formula & space group & method & result \\
\hline
SmPd₂As₂ & I4/mmm, no. 139 & r2SCAN & samarium 5d occupation number per atom 2.1; occupied Sm 5d band centre relative to E_F -2.92 eV; palladium 4d occupation number per atom 9.3; occupied Pd 4d band centre relative to E_F -3.53 eV; arsenic 4s occupation number per atom 1.6; occupied As 4s band centre relative to E_F -12.14 eV \\
Ag2MnAlTe4 & I-4 & HSE06 & calculated band gap 0.00 eV \\
ZrF (zirconium monofluoride) & R3̄m, no. 166 & r2SCAN+rVV10 & modulus of rigidity 29.8 GPa; Young's modulus 77.2 GPa; Poisson coefficient 0.29; ρ_calc 5.60 g/cm3; bulk modulus under hydrostatic loading 49.6 GPa; A_U 3.7 \\
CeNbO₄Cl & C2/m, no. 12 & r2SCAN & zz component of the Cl electric-field-gradient tensor in its principal axis system 4.14 ×10²¹ V/m²; quadrupole asymmetry parameter for chlorine 0.67; Cl NQCC (absolute value) 8.19 MHz; highest ν_NQR(Cl) 4.39 MHz \\
Y4GeCSb & Cmcm & r2SCAN & imaginary part of the dielectric constant due to interband transitions at 0.5 eV 26; imaginary part of the dielectric constant due to interband transitions at 0.75 eV 20; imaginary part of the dielectric constant due to interband transitions at 1 eV 14; imaginary part of the dielectric constant due to interband transitions at 1.25 eV 10; imaginary part of the dielectric constant due to interband transitions at 1.5 eV 9.3; imaginary part of the dielectric constant due to interband transitions at 2 eV 12 \\
C₈H₂₀Cl₂N₂O₃Pt & P1̄, no. 2 & r2SCAN+rVV10 shifted to the HSE06 gap & RI (long-wavelength limit) 1.74; ε_inf 3.02; refractive index at a wavelength of 589 nm 1.77; long-wavelength birefringence 0.050; Δn(589 nm) 0.062; Abbe number V_d 31 \\
WRhPt4 & Pmmm & r2SCAN & calculated band gap 0.00 eV \\
MgAu₂HF₁₁ & P2₁/c, no. 14 & r2SCAN+rVV10 & average Mg Bader charge 1.81 e; average Au Bader charge 1.93 e; average H Bader charge 0.76 e; average F Bader charge -0.59 e \\
TaPd₂Zn & P4/mmm, no. 123 & r2SCAN & volume-normalised absorption cross-section of a small spherical particle in water over 400–700 nm 19 μm²/μm³; volume-normalised absorption cross-section of a small spherical particle in water over 700–1350 nm 4.5 μm²/μm³ \\
Ba₆Mg₂₃ & Fm3̄m, no. 225 & r2SCAN & elastic constant C11 45.8 GPa; elastic constant C12 16.1 GPa; elastic constant C44 19.7 GPa \\
CuSeO₃ (copper(II) selenite) & C2/m, no. 12 & r2SCAN+rVV10 & electron m* at 2° relative to [101̄] 2.1 m₀; electron effective mass m_e* along the b direction 7.9 m₀; electron m* at 15° relative to [101] 15 m₀ \\
Cu₂Zn & Cmcm, no. 63 & r2SCAN & imaginary part of the dielectric constant due to interband transitions at 0.5 eV 18; imaginary part of the dielectric constant due to interband transitions at 0.75 eV 11; imaginary part of the dielectric constant due to interband transitions at 1 eV 21; imaginary part of the dielectric constant due to interband transitions at 1.25 eV 25; imaginary part of the dielectric constant due to interband transitions at 1.5 eV 25; imaginary part of the dielectric constant due to interband transitions at 2 eV 4.9 \\
Li₂SeO₃ & P1̄, no. 2 & HSE06 & calculated band gap 5.65 eV \\
Ta₂Ga₃ & C2/m, no. 12 & r2SCAN & elastic constant C46 -3.0 GPa \\
Sc6BiP2Te3 & C2/m & r2SCAN & cell volume per atom 23.4 Å3/atom \\
AgAl₂O₂(AsO₄) & C2/c, no. 15 & r2SCAN & formation energy per atom -2.11 eV atom⁻¹ \\